Computed values

## quartz-type germanium oxide, Ge-site Zn
r²SCAN results
remark: this charge state isn't settled
distance from the Zn atom to its nearest neighbour, O (charge 0): 1.85 Å
displacement of the Zn atom from the lattice site (charge 0): 0.11 Å

## sinoite (disilicon dinitride oxide), Si-site Zn
DD-RSH-CAM results
distance from the Zn atom to its nearest neighbour, O (charge 0): 1.80 Å
displacement of the Zn atom from the lattice site (charge 0): 0.21 Å
distance from the Zn atom to its nearest neighbour, O (charge -1): 1.84 Å
displacement of the Zn atom from the lattice site (charge -1): 0.21 Å
distance from the Zn atom to its nearest neighbour, O (charge -2): 1.87 Å
displacement of the Zn atom from the lattice site (charge -2): 0.11 Å